DFT results

zincblende AlP (F-43m, no. 216), Kᵢ by r²SCAN -> nearest-neighbour K–Al distance, charge state +1 2.60 Å